First-principles data

HSE12s+SOC gives the (110) face of AuCa2Sr in P4mm (5.3 Å film) a work function Φ of 2.62 eV.

HSE06 predicts that a film with its surfaces parallel to the (110) planes of Al5NiRh2Ru2 (about 8 Å thick, with Ir for the outermost Ru) has a work function Φ of 4.84 eV.